[vdW-DF-cx] RuO2 (ruthenia) (C2/m), (100) facet, 20.7 Å film: near-Fermi-level density of states (DOS, window half-width ≈ 0.2 eV) = 0.584 states/eV per atom
[HSE06] ScPdAuAg (I-4m2), (100) surface, 8.0 Å film: near-Fermi-level density of states (DOS, window half-width ≈ 0.2 eV) = 0.543 states/eV per atom
[r2SCAN+SOC] Sr2PtZn (P2_1/m): near-Fermi-level density of states (DOS, window half-width ≈ 0.2 eV) = 0.520 states/eV per atom
[r²SCAN] (11-20)-oriented RuPt surface (P-6m2), 4.1 Å film: near-Fermi-level density of states (DOS, window half-width ≈ 0.2 eV) = 1.673 states/eV per atom
[LDA] (110)-oriented Ti3GeC surface (Cmcm), 6.0 Å film: near-Fermi-level density of states (DOS, window half-width ≈ 0.2 eV) = 0.964 states/eV per atom
[HSE06] (10-10)-oriented Fe3Pt surface (P6_3/mmc), 11.2 Å film (remark: doubtful: the cells may be in different spin or electronic states, so their differences needn't come from the stated change): near-Fermi-level density of states (DOS, window half-width ≈ 0.2 eV) = 0.305 states/eV per atom, degree of spin polarisation around E_F = -17.46 %, maximum local spin moment = 3.452 Bohr magnetons
[GGA-PBEsol] WMo2Cr (P4/mmm) (remark: doubtful): near-Fermi-level density of states (DOS, window half-width ≈ 0.2 eV) = 0.625 states/eV per atom, Fermi velocity averaged over the Fermi surface = 4.122 10⁵ m/s
[GGA-PBEsol] (10-11)-oriented WRh3 surface (P6_3/mmc), 9.6 Å film: near-Fermi-level density of states (DOS, window half-width ≈ 0.2 eV) = 0.998 states/eV per atom
[SOGGA] Co5NiGa6 (Cmmm), (010) surface, 18.1 Å film: near-Fermi-level density of states (DOS, window half-width ≈ 0.2 eV) = 0.610 states/eV per atom, degree of spin polarisation around E_F = 11.29 %, maximum local spin moment = 0.259 Bohr magnetons
[r²SCAN] Ti3TaSn2 (P-3m1): near-Fermi-level density of states (DOS, window half-width ≈ 0.2 eV) = 0.706 states/eV per atom
[HSEsol] SrPd2Sb2 (P4/nmm), (100) surface, 9.3 Å film: near-Fermi-level density of states (DOS, window half-width ≈ 0.2 eV) = 0.354 states/eV per atom
[HSE06] VW2Ge3Si3 (I4mm), (110) surface, 4.6 Å film: near-Fermi-level density of states (DOS, window half-width ≈ 0.2 eV) = 0.374 states/eV per atom